The etch step (*O)SiF3 + H2O(g) → *OH + SiF3(OH)(g) (H2O breaking the last Si-O back bond) on α-cristobalite SiO2(101) at a single-silanol coverage of 4.9 groups/nm² (1.63 nm² supercell) was studied in transition-state theory on r2SCAN+rVV10 (remark: this method missed its lab check on barriers), where its log₁₀[r(1 Torr, 25 °C)/s⁻¹] for reaction from the gas phase (r per free site) equals -8.7, its log₁₀[r(1 Torr, 250 °C)/s⁻¹] for reaction from the gas phase (r per free site) equals -4.5, its log₁₀[r(1 Torr, 600 °C)/s⁻¹] for reaction from the gas phase (r per free site) equals -2.1, its log₁₀ of the surface reaction rate constant k (s⁻¹) from the adsorbed state at 25 °C equals -6.8, its log₁₀ of the surface reaction rate constant k (s⁻¹) from the adsorbed state at 250 °C equals 1.2 and its log₁₀ of the surface reaction rate constant k (s⁻¹) from the adsorbed state at 600 °C equals 5.4.